Calculations on ordered ReSe0.5S1.5 [P-1, no. 2] with r²SCAN+rVV10 yield a first-neighbor distance r(Re–S) of 2.30 angstrom and a first-neighbor distance r(Re–Se) of 2.57 angstrom.
Calculations on SnTi [Pnma, no. 62] with r²SCAN yield a first-neighbor distance r(Ti–Sn) of 2.76 angstrom.
With r²SCAN, we obtain for Ag2PF6 [C2/c, no. 15] a first-neighbor distance r(P–F) of 1.62 angstrom and a first-neighbor distance r(Ag–F) of 2.47 angstrom.
Calculations on ZnCuNi [Imm2, no. 44] with r²SCAN yield a first-neighbor distance r(Cu–Zn) of 2.51 angstrom and a first-neighbor distance r(Ni–Zn) of 2.51 angstrom.
With r²SCAN+U+rVV10, we obtain for Cr3TeBr7 [P3m1, no. 156] a first-neighbor distance r(Cr–Br) of 2.52 angstrom and a first-neighbor distance r(Cr–Te) of 2.69 angstrom.
Calculations on OsMnBiO6 [P42nm, no. 102] with r²SCAN+U yield a first-neighbor distance r(Os–O) of 1.89 angstrom, a first-neighbor distance r(Mn–O) of 2.10 angstrom and a first-neighbor distance r(Bi–O) of 2.20 angstrom.
Calculations on GaFe2 [P-62m, no. 189] with r²SCAN yield a first-neighbor distance r(Fe–Ga) of 2.48 angstrom and a minimum Fe–Fe interatomic distance of 2.55 angstrom.
Calculations on PuSc2Na3Se6 [C2/m, no. 12] with r²SCAN yield a first-neighbor distance r(Sc–Se) of 2.74 angstrom, a first-neighbor distance r(Pu–Se) of 2.90 angstrom and a first-neighbor distance r(Na–Se) of 2.92 angstrom.